Q: What does r2SCAN+rVV10 give for Ca2As2Te (I4/mmm, #139)?
A: The mean Bader charge (Ca) is 1.42 e, the mean Bader charge (As) is -0.68 e and the mean Bader charge (Te) is -1.47 e.

Task: estimate the r2SCAN result for Ca3Bi2O7 (Cmc21).
Answer: mean Bader charge (Ca) 1.59 e, mean Bader charge (Bi) 2.17 e and mean Bader charge (O) -1.30 e